## c-indium oxide, pair made of an O interstitial and substitutional Ti on the In site, ground-state structure at each charge state q
HSE06 hybrid DFT results
remark: not checked against measurements
ΔV_rel (q = +2, E_F = E_V): 3.3 Å³
V_rel (q = +2, E_F = CBM): 15.2 Å³